DFT results

A magnesium–vacancy defect pair (Mg_Ga–V_P) in cubic gallium phosphide (ground-state structure at each charge state q) was studied in HSE06 (remark: not checked against measurements), where its minimum principal component of the elastic dipole tensor for q = 0 (positive = expansive) equals -5.5 eV, its intermediate eigenvalue of the elastic dipole tensor in charge state 0 (positive for lattice expansion) equals -4.6 eV and its largest principal value of the elastic dipole tensor in charge state 0 (positive for lattice expansion) equals -0.4 eV.

Within HSE06, Sc on Al's site next to a vacancy of Al in wurtzite AlN (P63mc) (in its lowest form at each charge) (remark: not checked against measurements) is found to have a lowest principal value of the elastic dipole tensor for q = -2, E_F = E_VBM (positive = expansive) of -5.8 eV, an intermediate principal double-force moment of the defect (elastic dipole, positive = expansive), charge -2, Fermi level at the top of the valence band of 26.7 eV and a P_1 in the -2 charge state for E_F = E_v (elastic dipole principal values ordered P_1 ≥ P_2 ≥ P_3, positive for dilatation of the crystal) of 28.3 eV.

Ca on Ga's site next to Cl on O's site in β-Ga2O3 (C2/m) (in its lowest form at each charge) was studied in HSEsol (remark: the supercell may bias an open shell's anisotropy; not checked against measurements), where its lowest principal value of the elastic dipole tensor for q = +1, E_F = E_VBM (positive = expansive) equals 21.7 eV, its intermediate principal double-force moment of the defect (elastic dipole, positive = expansive), charge +1, Fermi level at the top of the valence band equals 27.4 eV and its P_1 in the +1 charge state for E_F = E_v (elastic dipole principal values ordered P_1 ≥ P_2 ≥ P_3, positive for dilatation of the crystal) equals 32.2 eV.

Hf on Ge's site next to a vacancy of Ge in alpha-quartz GeO2 (P3121) (in its lowest form at each charge) was studied in DD-r2SCAN (remark: the supercell may bias an open shell's anisotropy; depends on the cell's size; not checked against measurements), where its lowest principal value of the elastic dipole tensor for q = -1, E_F = E_VBM (positive = expansive) equals -14.2 eV, its intermediate principal double-force moment of the defect (elastic dipole, positive = expansive), charge -1, Fermi level at the top of the valence band equals 0.5 eV and its P_1 in the -1 charge state for E_F = E_v (elastic dipole principal values ordered P_1 ≥ P_2 ≥ P_3, positive for dilatation of the crystal) equals 12.0 eV.

Ge on In's site next to Zn on In's site in bixbyite In2O3 (Ia-3) (in its lowest form at each charge) was studied in r2SCAN (remark: not checked against measurements), where its minimum principal component of the elastic dipole tensor for q = 0 (positive = expansive) equals -18.4 eV, its intermediate eigenvalue of the elastic dipole tensor in charge state 0 (positive for lattice expansion) equals -14.6 eV and its largest principal value of the elastic dipole tensor in charge state 0 (positive for lattice expansion) equals -13.0 eV.

Titanium replacing cadmium in cubic cadmium telluride (ground-state structure at each charge state q) was studied in HSE06 (remark: not checked against measurements), where its lowest principal value of the elastic dipole tensor for q = +1, E_F = E_VBM (positive = expansive) equals -0.3 eV, its intermediate principal double-force moment of the defect (elastic dipole, positive = expansive), charge +1, Fermi level at the top of the valence band equals -0.3 eV and its P_1 in the +1 charge state for E_F = E_v (elastic dipole principal values ordered P_1 ≥ P_2 ≥ P_3, positive for dilatation of the crystal) equals 0.3 eV.

Within r2SCAN, an aluminum–zirconium defect pair (Al_Si–Zr_Si) in α-quartz silica (P3₂21) (ground-state structure at each charge state q) (remark: the supercell may bias an open shell's anisotropy; not checked against measurements) is found to have a minimum principal component of the elastic dipole tensor for q = 0 (positive = expansive) of 1.3 eV, an intermediate eigenvalue of the elastic dipole tensor in charge state 0 (positive for lattice expansion) of 4.6 eV and a largest principal value of the elastic dipole tensor in charge state 0 (positive for lattice expansion) of 11.0 eV.

Au on Ge's site in diamond-cubic Ge (Fd-3m) (in its lowest form at each charge) was studied in r2SCAN (remark: the spin is unsure), where its lowest principal value of the elastic dipole tensor for q = +1, E_F = E_VBM (positive = expansive) equals -2.0 eV, its intermediate principal double-force moment of the defect (elastic dipole, positive = expansive), charge +1, Fermi level at the top of the valence band equals -2.0 eV and its P_1 in the +1 charge state for E_F = E_v (elastic dipole principal values ordered P_1 ≥ P_2 ≥ P_3, positive for dilatation of the crystal) equals 9.6 eV.

A silver–vacancy defect pair (Ag_Zn–V_O) in wurtzite zinc oxide (P6₃mc) (ground-state structure at each charge state q) was studied in HSE06 (remark: not checked against measurements), where its lowest principal value of the elastic dipole tensor for q = +1, E_F = E_VBM (positive = expansive) equals 10.3 eV, its intermediate principal double-force moment of the defect (elastic dipole, positive = expansive), charge +1, Fermi level at the top of the valence band equals 12.4 eV and its P_1 in the +1 charge state for E_F = E_v (elastic dipole principal values ordered P_1 ≥ P_2 ≥ P_3, positive for dilatation of the crystal) equals 13.1 eV.

A scandium–strontium defect pair (Sc_Hf–Sr_Hf) in ferroelectric orthorhombic hafnium oxide (ground-state structure at each charge state q) was studied in HSE06 (remark: the pair may not be bound; not checked against measurements), where its lowest principal value of the elastic dipole tensor for q = -3, E_F = E_VBM (positive = expansive) equals 15.2 eV, its intermediate principal double-force moment of the defect (elastic dipole, positive = expansive), charge -3, Fermi level at the top of the valence band equals 24.7 eV and its P_1 in the -3 charge state for E_F = E_v (elastic dipole principal values ordered P_1 ≥ P_2 ≥ P_3, positive for dilatation of the crystal) equals 30.7 eV.

A beryllium–oxygen defect pair (Be_Si–Oᵢ) in 4H-silicon carbide (ground-state structure at each charge state q) was studied in r2SCAN (remark: not checked against measurements), where its minimum principal component of the elastic dipole tensor for q = 0 (positive = expansive) equals -6.9 eV, its intermediate eigenvalue of the elastic dipole tensor in charge state 0 (positive for lattice expansion) equals 8.4 eV and its largest principal value of the elastic dipole tensor in charge state 0 (positive for lattice expansion) equals 19.9 eV.

Within HSE06, a beryllium–fluorine defect pair (Be_Ga–Fᵢ) in wurtzite gallium nitride (ground-state structure at each charge state q) (remark: not checked against measurements) is found to have a minimum principal component of the elastic dipole tensor for q = 0 (positive = expansive) of -2.3 eV, an intermediate eigenvalue of the elastic dipole tensor in charge state 0 (positive for lattice expansion) of -0.6 eV and a largest principal value of the elastic dipole tensor in charge state 0 (positive for lattice expansion) of 14.5 eV.

Rhodium replacing indium in zinc-blende indium phosphide (F-43m) (ground-state structure at each charge state q) was studied in HSE06 (remark: the spin is unsure), where its minimum principal component of the elastic dipole tensor for q = 0 (positive = expansive) equals -10.3 eV, its intermediate eigenvalue of the elastic dipole tensor in charge state 0 (positive for lattice expansion) equals -5.4 eV and its largest principal value of the elastic dipole tensor in charge state 0 (positive for lattice expansion) equals -5.4 eV.

Within HSE06, Ga on Al's site next to N on O's site in θ-Al2O3 (C2/m) (in its lowest form at each charge) (remark: the supercell may bias an open shell's anisotropy; not checked against measurements) is found to have a minimum principal component of the elastic dipole tensor for q = 0 (positive = expansive) of 3.7 eV, an intermediate eigenvalue of the elastic dipole tensor in charge state 0 (positive for lattice expansion) of 6.9 eV and a largest principal value of the elastic dipole tensor in charge state 0 (positive for lattice expansion) of 7.1 eV.

An antimony–silicon defect pair (Sb_Si–Siᵢ) in diamond cubic silicon (Fd-3m) (ground-state structure at each charge state q) was studied in HSE06, where its minimum principal component of the elastic dipole tensor for q = 0 (positive = expansive) equals 5.8 eV, its intermediate eigenvalue of the elastic dipole tensor in charge state 0 (positive for lattice expansion) equals 8.6 eV and its largest principal value of the elastic dipole tensor in charge state 0 (positive for lattice expansion) equals 28.9 eV.

A germanium–vacancy defect pair (Ge_Si–V_N) in β-silicon nitride (ground-state structure at each charge state q) was studied in HSE06 (remark: not checked against measurements), where its lowest principal value of the elastic dipole tensor for q = -1, E_F = E_VBM (positive = expansive) equals -10.1 eV, its intermediate principal double-force moment of the defect (elastic dipole, positive = expansive), charge -1, Fermi level at the top of the valence band equals -1.5 eV and its P_1 in the -1 charge state for E_F = E_v (elastic dipole principal values ordered P_1 ≥ P_2 ≥ P_3, positive for dilatation of the crystal) equals 16.6 eV.

A nickel–vacancy defect pair (Ni_Ti–V_Ti) in α-titanium (P6₃/mmc) (in the most stable geometry along its diffusion pathway) was studied in PBEsol (remark: a rival form or path lies close; this method missed its lab check), where its algebraically smallest eigenvalue of P_ij, the elastic dipole tensor (positive if the crystal expands) equals -14.7 eV, its second-largest principal component of the elastic dipole tensor (positive if the defect expands the lattice) equals -12.6 eV and its highest principal component of the elastic dipole tensor, P_max (positive for expansion of the host) equals -7.4 eV.

Interstitial P in Cu2O (Pn-3m) (in the lowest form on its migration path) was studied in HSE06 (remark: a rival form or path lies close; not checked against measurements), where its lowest principal value of the elastic dipole tensor for q = +1, E_F = E_VBM (positive = expansive) equals 11.0 eV, its intermediate principal double-force moment of the defect (elastic dipole, positive = expansive), charge +1, Fermi level at the top of the valence band equals 12.3 eV and its P_1 in the +1 charge state for E_F = E_v (elastic dipole principal values ordered P_1 ≥ P_2 ≥ P_3, positive for dilatation of the crystal) equals 12.8 eV.

Within HSEsol, an aluminum–aluminum defect pair (Al_Sn–Al_Sn) in cassiterite (tin dioxide) (ground-state structure at each charge state q) (remark: the pair may not be bound; not checked against measurements) is found to have a lowest principal value of the elastic dipole tensor for q = -2, E_F = E_VBM (positive = expansive) of -27.1 eV, an intermediate principal double-force moment of the defect (elastic dipole, positive = expansive), charge -2, Fermi level at the top of the valence band of -17.5 eV and a P_1 in the -2 charge state for E_F = E_v (elastic dipole principal values ordered P_1 ≥ P_2 ≥ P_3, positive for dilatation of the crystal) of -16.5 eV.

A fluorine–vacancy defect pair (F_O–V_O) in zircon-type ZrSiO₄ (ground-state structure at each charge state q) was studied in DD-r2SCAN (remark: not checked against measurements), where its lowest principal value of the elastic dipole tensor for q = +3, E_F = E_VBM (positive = expansive) equals 1.8 eV, its intermediate principal double-force moment of the defect (elastic dipole, positive = expansive), charge +3, Fermi level at the top of the valence band equals 4.7 eV and its P_1 in the +3 charge state for E_F = E_v (elastic dipole principal values ordered P_1 ≥ P_2 ≥ P_3, positive for dilatation of the crystal) equals 15.8 eV.

Within DD-r2SCAN, a tin–vacancy defect pair (Sn_In–V_Ga) in CuAu-type In₀.₅Ga₀.₅As (ordered alloy, lowest-energy configuration for each charge state) (remark: not checked against measurements) is found to have a lowest principal value of the elastic dipole tensor for q = -1, E_F = E_VBM (positive = expansive) of -8.7 eV, an intermediate principal double-force moment of the defect (elastic dipole, positive = expansive), charge -1, Fermi level at the top of the valence band of -4.1 eV and a P_1 in the -1 charge state for E_F = E_v (elastic dipole principal values ordered P_1 ≥ P_2 ≥ P_3, positive for dilatation of the crystal) of -2.6 eV.

A carbon–scandium defect pair (C_O–Sc_Hf) in ordered Hf₀.₅Zr₀.₅O₂ (Pc) (ordered alloy, lowest-energy configuration for each charge state) was studied in HSE06 (remark: the spin is unsure; not checked against measurements), where its lowest principal value of the elastic dipole tensor for q = +1, E_F = E_VBM (positive = expansive) equals -0.3 eV, its intermediate principal double-force moment of the defect (elastic dipole, positive = expansive), charge +1, Fermi level at the top of the valence band equals 6.5 eV and its P_1 in the +1 charge state for E_F = E_v (elastic dipole principal values ordered P_1 ≥ P_2 ≥ P_3, positive for dilatation of the crystal) equals 8.3 eV.

A beryllium–hydrogen defect pair (Be_Ga–Hᵢ) in zinc-blende gallium arsenide (F-43m) (ground-state structure at each charge state q) was studied in DD-r2SCAN, where its minimum principal component of the elastic dipole tensor for q = 0 (positive = expansive) equals -1.7 eV, its intermediate eigenvalue of the elastic dipole tensor in charge state 0 (positive for lattice expansion) equals -1.7 eV and its largest principal value of the elastic dipole tensor in charge state 0 (positive for lattice expansion) equals 2.2 eV.

Within r2SCAN, a germanium–yttrium defect pair (Ge_Zr–Y_Zr) in monoclinic zirconia (ground-state structure at each charge state q) (remark: the pair may not be bound; not checked against measurements) is found to have a lowest principal value of the elastic dipole tensor for q = -3, E_F = E_VBM (positive = expansive) of 14.7 eV, an intermediate principal double-force moment of the defect (elastic dipole, positive = expansive), charge -3, Fermi level at the top of the valence band of 17.3 eV and a P_1 in the -3 charge state for E_F = E_v (elastic dipole principal values ordered P_1 ≥ P_2 ≥ P_3, positive for dilatation of the crystal) of 29.8 eV.

A calcium–germanium defect pair (Ca_Y–Ge_Y) in cubic yttrium oxide (ground-state structure at each charge state q) was studied in DD-r2SCAN (remark: the supercell may bias an open shell's anisotropy; not checked against measurements), where its lowest principal value of the elastic dipole tensor for q = +1, E_F = E_VBM (positive = expansive) equals -8.2 eV, its intermediate principal double-force moment of the defect (elastic dipole, positive = expansive), charge +1, Fermi level at the top of the valence band equals -7.3 eV and its P_1 in the +1 charge state for E_F = E_v (elastic dipole principal values ordered P_1 ≥ P_2 ≥ P_3, positive for dilatation of the crystal) equals -3.6 eV.

Interstitial vanadium (V, which isn't a vacancy) in Si2N2O (Cmc21) (in the lowest form on its migration path) was studied in PBEsol (remark: a rival form or path lies close; the supercell may bias an open shell's anisotropy; not checked against measurements), where its lowest principal value of the elastic dipole tensor for q = +2, E_F = E_VBM (positive = expansive) equals -14.3 eV, its intermediate principal double-force moment of the defect (elastic dipole, positive = expansive), charge +2, Fermi level at the top of the valence band equals -8.0 eV and its P_1 in the +2 charge state for E_F = E_v (elastic dipole principal values ordered P_1 ≥ P_2 ≥ P_3, positive for dilatation of the crystal) equals -5.0 eV.

A silicon–hydrogen defect pair (Si_As–Hᵢ) in cubic boron arsenide (ground-state structure at each charge state q) was studied in r2SCAN (remark: not checked against measurements), where its minimum principal component of the elastic dipole tensor for q = 0 (positive = expansive) equals 1.4 eV, its intermediate eigenvalue of the elastic dipole tensor in charge state 0 (positive for lattice expansion) equals 2.0 eV and its largest principal value of the elastic dipole tensor in charge state 0 (positive for lattice expansion) equals 8.9 eV.

Within r2SCAN, an aluminum–vacancy defect pair (Al_Si–V_O) in hafnon (hafnium silicate) (ground-state structure at each charge state q) (remark: the supercell may bias an open shell's anisotropy; not checked against measurements) is found to have a minimum principal component of the elastic dipole tensor for q = 0 (positive = expansive) of -0.3 eV, an intermediate eigenvalue of the elastic dipole tensor in charge state 0 (positive for lattice expansion) of 0.8 eV and a largest principal value of the elastic dipole tensor in charge state 0 (positive for lattice expansion) of 7.0 eV.

Interstitial Pt in C (Fd-3m) (in the lowest form on its migration path) was studied in HSE06 (remark: a rival form or path lies close; the same calculation in r2SCAN missed its lab check), where its minimum principal component of the elastic dipole tensor for q = 0 (positive = expansive) equals 52.3 eV, its intermediate eigenvalue of the elastic dipole tensor in charge state 0 (positive for lattice expansion) equals 60.9 eV and its largest principal value of the elastic dipole tensor in charge state 0 (positive for lattice expansion) equals 98.0 eV.